Calculated properties

crystal, space group, case, functional, remark, result
CsCl-type RuSi, Pm-3m, "(001) top surface, current along [100], single crystal with fully diffuse surfaces", r2SCAN + a Boltzmann size-effect model, not checked against measurements; its bulk resistivity comes from a calculation that missed its lab check, square-wire resistivity at 295 K (5 nm wide) 35.8 μΩ cm; square-wire resistivity at 295 K (10 nm wide) 20.2 μΩ cm; square-wire resistivity at 295 K (20 nm wide) 12.3 μΩ cm
epsilon-NiIn, P6/mmm, "J ∥ [0001] on (10-10), single crystal, Fuchs-Sondheimer-type diffuse surfaces with p = 0", r2SCAN + a Boltzmann size-effect model, not checked against measurements; its bulk resistivity comes from a calculation that missed its lab check, square-wire resistivity at 295 K (5 nm wide) 11.2 μΩ cm; square-wire resistivity at 295 K (10 nm wide) 7.39 μΩ cm; square-wire resistivity at 295 K (20 nm wide) 5.40 μΩ cm
Mo2CoB2, Immm, "(010) top surface, current along [100], single crystal with fully diffuse surfaces", r2SCAN + a Boltzmann size-effect model, not checked against measurements; its bulk resistivity comes from a calculation that missed its lab check, square-wire resistivity at 295 K (5 nm wide) 40.1 μΩ cm; square-wire resistivity at 295 K (10 nm wide) 30.0 μΩ cm; square-wire resistivity at 295 K (20 nm wide) 25.0 μΩ cm
orthorhombic Ti3B4, Immm, "(111) single crystal, in-plane transport perpendicular to [1-10], fully diffuse surface scattering (p = 0)", r2SCAN + a Boltzmann size-effect model, not checked against measurements; its bulk resistivity comes from a calculation that missed its lab check, square-wire resistivity at 295 K (5 nm wide) 67.0 μΩ cm; square-wire resistivity at 295 K (10 nm wide) 43.2 μΩ cm; square-wire resistivity at 295 K (20 nm wide) 30.9 μΩ cm
nickeline (nickel monoarsenide), -, "(0001) single crystal, in-plane transport perpendicular to [11-20], fully diffuse surface scattering (p = 0)", r2SCAN + a Boltzmann size-effect model, not checked against measurements; its bulk resistivity comes from a calculation that missed its lab check; the lattice has imaginary phonons at 295 K in one or more functionals, square-wire resistivity at 295 K (5 nm wide) 36.2 μΩ cm; square-wire resistivity at 295 K (10 nm wide) 25.3 μΩ cm; square-wire resistivity at 295 K (20 nm wide) 20.0 μΩ cm
orthorhombic tungsten monoboride, -, "(110) single crystal, in-plane transport perpendicular to [001], fully diffuse surface scattering (p = 0)", r2SCAN + a Boltzmann size-effect model, not checked against measurements; its bulk resistivity comes from a calculation that missed its lab check, square-wire resistivity at 295 K (5 nm wide) 29.8 μΩ cm; square-wire resistivity at 295 K (10 nm wide) 21.1 μΩ cm; square-wire resistivity at 295 K (20 nm wide) 16.8 μΩ cm
hexagonal LuPdIn, P-62m, "(11-20) single crystal, in-plane transport perpendicular to [0001], fully diffuse surface scattering (p = 0)", r2SCAN + a Boltzmann size-effect model, not checked against measurements; its bulk resistivity comes from a calculation that missed its lab check; the phonons aren't converged, square-wire resistivity at 295 K (5 nm wide) 98.5 μΩ cm; square-wire resistivity at 295 K (10 nm wide) 76.6 μΩ cm; square-wire resistivity at 295 K (20 nm wide) 65.8 μΩ cm
TiAl3-type TaNi3, -, "J ∥ [100] on (001), single crystal, Fuchs-Sondheimer-type diffuse surfaces with p = 0", r2SCAN + a Boltzmann size-effect model, not checked against measurements; its bulk resistivity comes from a calculation that missed its lab check, square-wire resistivity at 295 K (5 nm wide) 24.7 μΩ cm; square-wire resistivity at 295 K (10 nm wide) 17.4 μΩ cm; square-wire resistivity at 295 K (20 nm wide) 13.2 μΩ cm
L12 ZrRh3, Pm-3m, "J ∥ [100] on (001), single crystal, Fuchs-Sondheimer-type diffuse surfaces with p = 0", r2SCAN + a Boltzmann size-effect model, not checked against measurements; its bulk resistivity comes from a calculation that missed its lab check, square-wire resistivity at 295 K (5 nm wide) 23.3 μΩ cm; square-wire resistivity at 295 K (10 nm wide) 17.7 μΩ cm; square-wire resistivity at 295 K (20 nm wide) 14.7 μΩ cm
Ru2Si, Pnma, "averaged over orientations, single crystal with fully diffuse surfaces", RPBE + a Boltzmann size-effect model, not checked against measurements; its bulk resistivity comes from a calculation that missed its lab check, square-wire resistivity at 295 K (5 nm wide) 73.7 μΩ cm; square-wire resistivity at 295 K (10 nm wide) 59.7 μΩ cm; square-wire resistivity at 295 K (20 nm wide) 52.9 μΩ cm; square-wire resistivity at 295 K (50 nm wide) 49.0 μΩ cm
Heusler ScCu2In, Fm-3m, "J ∥ [110] on (001), single crystal, Fuchs-Sondheimer-type diffuse surfaces with p = 0", r2SCAN + a Boltzmann size-effect model, not checked against measurements; its bulk resistivity comes from a calculation that missed its lab check, square-wire resistivity at 295 K (5 nm wide) 45.3 μΩ cm; square-wire resistivity at 295 K (10 nm wide) 28.9 μΩ cm; square-wire resistivity at 295 K (20 nm wide) 20.9 μΩ cm
L12 zirconium trialuminide, Pm-3m, "monocrystalline, zero surface specularity, mean over crystallographic orientations", PBEsol + a Boltzmann size-effect model, not checked against measurements; its bulk resistivity comes from a calculation that missed its lab check, square-wire resistivity at 295 K (5 nm wide) 27.5 μΩ cm; square-wire resistivity at 295 K (10 nm wide) 18.2 μΩ cm; square-wire resistivity at 295 K (20 nm wide) 13.5 μΩ cm; square-wire resistivity at 295 K (50 nm wide) 10.7 μΩ cm
tetragonal Pd5AgP, P4/mmm, "J ∥ [100] on (001), single crystal, Fuchs-Sondheimer-type diffuse surfaces with p = 0", r2SCAN + a Boltzmann size-effect model, not checked against measurements; its bulk resistivity comes from a calculation that missed its lab check, square-wire resistivity at 295 K (5 nm wide) 32.9 μΩ cm; square-wire resistivity at 295 K (10 nm wide) 20.8 μΩ cm; square-wire resistivity at 295 K (20 nm wide) 14.6 μΩ cm
hexagonal LaCu2, P6/mmm, "monocrystalline, zero surface specularity, mean over crystallographic orientations", RPBE + a Boltzmann size-effect model, not checked against measurements; its bulk resistivity comes from a calculation that missed its lab check, square-wire resistivity at 295 K (5 nm wide) 44.9 μΩ cm; square-wire resistivity at 295 K (10 nm wide) 32.1 μΩ cm; square-wire resistivity at 295 K (20 nm wide) 25.7 μΩ cm; square-wire resistivity at 295 K (50 nm wide) 22.2 μΩ cm
cubic ZrP (zirconium monophosphide), Fm-3m, "J ∥ [110] on (001), single crystal, Fuchs-Sondheimer-type diffuse surfaces with p = 0", r2SCAN + a Boltzmann size-effect model, not checked against measurements; its bulk resistivity comes from a calculation that missed its lab check, square-wire resistivity at 295 K (5 nm wide) 46.8 μΩ cm; square-wire resistivity at 295 K (10 nm wide) 36.6 μΩ cm; square-wire resistivity at 295 K (20 nm wide) 31.9 μΩ cm
L10 CuAu, -, "(111) single crystal, in-plane transport perpendicular to [1-10], fully diffuse surface scattering (p = 0)", RPBE + a Boltzmann size-effect model, not checked against measurements; its bulk resistivity comes from a calculation that missed its lab check; the lattice has imaginary phonons at 295 K in one or more functionals, square-wire resistivity at 295 K (5 nm wide) 18.6 μΩ cm; square-wire resistivity at 295 K (10 nm wide) 11.4 μΩ cm; square-wire resistivity at 295 K (20 nm wide) 7.55 μΩ cm
orthorhombic RuSb, Pnma, "(110) single crystal, in-plane transport perpendicular to [001], fully diffuse surface scattering (p = 0)", r2SCAN + a Boltzmann size-effect model, not checked against measurements; its bulk resistivity comes from a calculation that missed its lab check, square-wire resistivity at 295 K (5 nm wide) 112 μΩ cm; square-wire resistivity at 295 K (10 nm wide) 94.3 μΩ cm; square-wire resistivity at 295 K (20 nm wide) 86.0 μΩ cm
gamma′-Cu3Al, -, "averaged over orientations, grain-boundary-free, specularity parameter 0, a shorter than b", RPBE + a Boltzmann size-effect model, not checked against measurements; its bulk resistivity comes from a calculation that missed its lab check, square-wire resistivity at 295 K (5 nm wide) 20.5 μΩ cm; square-wire resistivity at 295 K (10 nm wide) 12.8 μΩ cm; square-wire resistivity at 295 K (20 nm wide) 8.89 μΩ cm; square-wire resistivity at 295 K (50 nm wide) 6.50 μΩ cm
half-Heusler MgNiSb, -, "monocrystalline, zero surface specularity, mean over crystallographic orientations", PBEsol + a Boltzmann size-effect model, not checked against measurements; its bulk resistivity comes from a calculation that missed its lab check, square-wire resistivity at 295 K (5 nm wide) 28.2 μΩ cm; square-wire resistivity at 295 K (10 nm wide) 18.0 μΩ cm; square-wire resistivity at 295 K (20 nm wide) 12.8 μΩ cm; square-wire resistivity at 295 K (50 nm wide) 9.78 μΩ cm
D019 Al3Y, P6_3/mmc, "monocrystalline, zero surface specularity, mean over crystallographic orientations", RPBE + a Boltzmann size-effect model, not checked against measurements; its bulk resistivity comes from a calculation that missed its lab check, square-wire resistivity at 295 K (5 nm wide) 64.1 μΩ cm; square-wire resistivity at 295 K (10 nm wide) 42.1 μΩ cm; square-wire resistivity at 295 K (20 nm wide) 31.0 μΩ cm; square-wire resistivity at 295 K (50 nm wide) 24.5 μΩ cm
L10 PtZn, -, "(100) single crystal, in-plane transport perpendicular to [010], fully diffuse surface scattering (p = 0)", r2SCAN + a Boltzmann size-effect model, not checked against measurements; its bulk resistivity comes from a calculation that missed its lab check, square-wire resistivity at 295 K (5 nm wide) 18.2 μΩ cm; square-wire resistivity at 295 K (10 nm wide) 10.5 μΩ cm; square-wire resistivity at 295 K (20 nm wide) 6.46 μΩ cm
L12 TiIr3, Pm-3m, "J ∥ [10-1] on (111), single crystal, Fuchs-Sondheimer-type diffuse surfaces with p = 0", r2SCAN + a Boltzmann size-effect model, not checked against measurements; its bulk resistivity comes from a calculation that missed its lab check, square-wire resistivity at 295 K (5 nm wide) 29.2 μΩ cm; square-wire resistivity at 295 K (10 nm wide) 20.9 μΩ cm; square-wire resistivity at 295 K (20 nm wide) 16.6 μΩ cm
tetragonal LaOs2Si2, I4/mmm, "J ∥ [010] on (100), single crystal, Fuchs-Sondheimer-type diffuse surfaces with p = 0", r2SCAN + a Boltzmann size-effect model, not checked against measurements; its bulk resistivity comes from a calculation that missed its lab check, square-wire resistivity at 295 K (5 nm wide) 79.5 μΩ cm; square-wire resistivity at 295 K (10 nm wide) 52.6 μΩ cm; square-wire resistivity at 295 K (20 nm wide) 38.9 μΩ cm
LiAg2Ge, Fm-3m, "(001) top surface, current along [110], single crystal with fully diffuse surfaces", r2SCAN + a Boltzmann size-effect model, not checked against measurements; its bulk resistivity comes from a calculation that missed its lab check; the phonons aren't converged, square-wire resistivity at 295 K (5 nm wide) 36.8 μΩ cm; square-wire resistivity at 295 K (10 nm wide) 24.6 μΩ cm; square-wire resistivity at 295 K (20 nm wide) 18.6 μΩ cm